{"formula": "hexagonal CdSnS2", "sg": "P-6m2", "xc": "rev-vdW-DF2", "E_form [eV/atom]": -0.37}
{"formula": "AlBN2", "sg": "C2/m", "xc": "rev-vdW-DF2", "E_form [eV/atom]": -0.94}
{"formula": "monoclinic In4SiO8", "sg": "C2/m", "xc": "MACE-MPA-0 (machine-learned potential)", "E_form [eV/atom]": -1.83}
{"formula": "monoclinic TaSnPt2Te8", "sg": "P2/m", "xc": "r²SCAN", "remark": "doubtful: it relaxed to a cell whose proportions differ from the given one's by over 8%", "E_form [eV/atom]": -0.28}
{"formula": "cubic BeCo2O4", "sg": "Fd-3m", "xc": "PBE+U", "E_form [eV/atom]": -1.82}
{"formula": "rhombohedral ordered InP0.25As0.25Sb0.5", "sg": "R3m", "xc": "PBE+D3(BJ)", "remark": "doubtful: it includes the strain energy of another functional's geometry", "E_form [eV/atom]": -0.05}
{"formula": "orthorhombic ScTaO4", "sg": "Cmmm", "xc": "SCAN", "remark": "doubtful: it includes the strain energy of another functional's geometry", "E_form [eV/atom]": -3.46}
{"formula": "hexagonal Cd3Y2Pb3", "sg": "P-6m2", "xc": "r²SCAN", "remark": "doubtful: it includes the strain energy of another functional's geometry", "E_form [eV/atom]": -0.12}